BaSrOSe (Pca21) by r2SCAN+rVV10 → avg. Bader vol. (Ba) 29.0 Å³, avg. Bader vol. (Sr) 21.1 Å³, avg. Bader vol. (O) 22.4 Å³, avg. Bader vol. (Se) 46.7 Å³